{"formula": "amorphous InGaZnO4", "case": "In atom (bonded to 5 O; 3.66 Å from the defect) at interstitial H (charge +1; as a hydroxyl; nearest metals Ga at 2.5 Å, Zn at 2.5 Å, Zn at 2.5 Å, Zn at 2.6 Å and Ga at 3.0 Å)", "xc": "LAK on r2SCAN geometries", "remark": "such values missed their lab check, which had only other elements; a learned potential made the glass", "¹¹⁵In quadrupole coupling C_Q (eQV_zz/h) [MHz]": 211}
{"formula": "antipolar orthorhombic (Pbca) ZrO2 with Zn on 6.25% of the cation sites and compensating vacancies on 3.12% of the O sites", "case": "stress-free, one quasi-random Zr30Zn2O62 cell", "xc": "LDA", "remark": "not checked against measurements", "shortest edge length of the pseudo-cubic unit cell [Å]": 4.992, "intermediate pseudocubic lattice parameter [Å]": 5.057, "largest of the three pseudocubic cell lengths [Å]": 5.166}
{"formula": "OSG (SiCOH) with two methyl groups per three Si atoms (modeled as Si27C18O45H54)", "case": "reaction Si-O + HF → Si-F + H-O of one molecule with one Si-O bond, encounter complex before reaction at one bond chosen for a low-lying saddle point, originally 1.63 Å long, with target Si attached to 3 O and 1 C and departing O to 2 Si at 134° relative to the bond", "xc": "r2SCAN+rVV10", "remark": "the glass is a bond-switching model", "partial charge of the attacked silicon from Bader analysis [e]": 3.14, "q_Bader(leaving O) [e]": -1.64, "atoms-in-molecules (AIM) net charge of the molecule's fluorine [e]": -0.80, "net atomic charge of the transferred H from Bader analysis [e]": 0.75}
{"formula": "Ge(100) slab with HCl uptake of 6.3 molecules per square nanometre, built from the bare p(2×2) surface with buckled dimers", "case": "surface unit cell of 1.28 nm²", "xc": "r2SCAN+rVV10", "remark": "a rebuilt layer, which a real surface needn't reach", "q_Ge from Bader analysis before modification, averaged over surface Ge that will bond to 1 added Cl [e]": 0.06, "average Bader charge on surface Ge atoms with 1 added Cl, after surface modification [e]": 0.48, "average initial length of the Ge–Ge back bonds left unbroken by the modification, for surface Ge atoms that bond to 1 added Cl [Å]": 2.494, "⟨d(Ge–Ge)⟩ of the intact back bonds after modification for surface Ge bonded to 1 of the added Cl atoms [Å]": 2.462}
{"formula": "the gas-phase dissociative ionization e⁻ + Co(CO)3 → Co(CO)2⁺ + CO + 2 e⁻", "xc": "CCSD(T)//ωB97X-D3(BJ)", "remark": "not checked against measurements; some of this molecule's thresholds have a large triples correction; spin-contaminated", "thermochemical threshold at 0 K [eV]": 8.38}
{"formula": "amorphous In-Zn oxide (In:Zn = 2:1)", "case": "Zn atom (bonded to 4 O; 3.71 Å from the defect) at an O vacancy holding one H (charge +1; as H on metal; the missing O was bonded to 4 In; nearest metals In at 2.1 Å, In at 2.2 Å, In at 2.6 Å, In at 3.0 Å and In at 3.5 Å)", "xc": "r2SCAN", "remark": "not checked against measurements; a learned potential made the glass; without the cell's charged background, about 0.2 eV higher per unit of positive charge; with the core hole its sign may differ", "initial-state chemical shift of the Zn 1s binding energy from its mean in the defect-free film [eV]": -0.16, "initial-state contribution to the Zn 1s binding energy shift, referenced to the same atom with no defect present [eV]": 0.04}
{"formula": "the reaction MoI2* + H* → MoI* + HI* on Si-terminated tetragonal MoSi2(112)", "xc": "optB88-vdW//rev-vdW-DF2", "remark": "the same calculation in rev-vdW-DF2 missed its lab check; the saddle has no imaginary mode on a rigid slab; the top lies below the separated reactants or products", "activation barrier with respect to the separately adsorbed reactants [eV]": 1.87}
{"formula": "wurtzite AlN with B on 16.7% of the cation sites and Y on 16.7% of the cation sites", "case": "stress-free, one quasi-random Al32B8Y8N48 cell", "xc": "HSE06", "remark": "the same calculation in r2SCAN+rVV10 missed its lab check", "optical dielectric constant normal to the c-axis": 4.71, "optical dielectric constant along the c-axis": 4.79}
{"formula": "CH3CHNHCH3(ads) → CH3CNHCH3(ads) + H(ads) on the Ru(0001) surface", "xc": "RPBE//rev-vdW-DF2", "reaction barrier measured from the adsorbed reactant [eV]": 0.37}
{"formula": "(110)-oriented silicon in which every top surface atom carries one H atom", "case": "etch step (*Si)(*SiH)2SiF + HF(g) → (*Si)(*SiH)SiF2 + *SiH2 (HF breaking the Si-Si chain bond), 1.25 nm² supercell", "xc": "rev-vdW-DF2//r2SCAN+rVV10", "remark": "not checked against measurements", "energy of adsorption before reaction (negative = favourable) [eV]": -0.28, "relative energy of the product (separated reactants = 0) [eV]": -0.27}
{"formula": "methylated amorphous SiO2 (a model of SiOCH), with 2.8 Si-CH3 and 1.4 OH per nm²", "case": "reaction O-H* + AsH3 → O-AsH2* + H2, 1.45 nm² cell", "xc": "r2SCAN+rVV10", "remark": "this method missed its lab check on barriers; one patch of a glass that a learned potential made; the slab may have a lower form", "E_TS − E_IS, with the adsorbed state as initial state (IS) [eV]": 2.68, "ΔE‡ relative to the separated reactants [eV]": 2.31}
{"formula": "gaseous CF", "case": "name: carbon monofluoride", "xc": "ωB97X-D3(BJ)", "C–F separation [Å]": 1.274}